Simulation summary

amorphous oxide of In and Ga in the atomic ratio 1:5, H atom (neighbours Ga at 1.65 Å (which has 5 O), Ga at 1.72 Å (4 O); nearest O at 2.43 and 2.43 Å) at interstitial H (charge -1; as H on metal; nearest metals Ga at 1.6 Å, Ga at 1.7 Å, Ga at 2.7 Å, Ga at 3.1 Å and Ga at 3.1 Å) by LAK on r2SCAN geometries (remark: such values missed their lab check, which had only other elements; a learned potential made the glass; usually not the lowest form at this charge) -> ²H quadrupole coupling C_Q (eQV_zz/h) 0.083 MHz, quadrupolar asymmetry parameter η_Q 0.34
cubic Y2O3, tin at the yttrium position (SnY), charge -2, spin 1/2, on the Y site with 6 O at a mean 2.28 Å, about C3 symmetry, nucleus: O with 3 Y at 2.18 to 2.29 Å and 1 Sn at 2.39 Å, 2.39 Å from the atom with the most spin, mean of 3 alike by HSE (remark: this charge is never the stable one) -> ¹⁷O A_iso 0.11 MHz, ¹⁷O anisotropic HFCC A_aniso (A∥ = A_iso + 2A_aniso) -3.52 MHz, ¹⁷O NQCC -1.64 MHz, electric field gradient asymmetry parameter 0.45, N↑ − N↓ in the atom's Voronoi cell 0.031 electrons, net p-electron spin within the atom's projector augmented-wave sphere 0.012 electrons
beta-Ga2O3 (C2/m), C on O's site next to a vacancy of O, on the O site with 3 Ga neighbours at a mean 1.91 Å and the O site with 4 Ga neighbours at a mean 2.01 Å, net spin 1 μB at charge +1 and 0 μB at charge 0, in a metastable form at charge +1 by DD-r2SCAN (remark: one charge is never the lowest (negative U)) -> configuration-coordinate difference ΔQ between the q = +1 and q = 0 equilibrium geometries 3.05 amu^½ Å, largest atomic displacement between the +1 and 0 charge states 0.20 angstrom
amorphous In-Ga-Zn oxide (In:Ga:Zn = 2:1:3), O atom (bonded to 2 In and 1 Zn; 2.68 Å from the defect) at an O vacancy (charge +2; the missing O was bonded to 3 In and 1 Zn; nearest metals In at 2.1 Å, In at 2.4 Å, In at 2.7 Å, Zn at 2.8 Å and Zn at 3.4 Å) by LAK on r2SCAN geometries (remark: such values missed their lab check; a learned potential made the glass; includes a lasting rearrangement of the glass) -> ¹⁷O quadrupolar coupling constant C_Q 4.55 MHz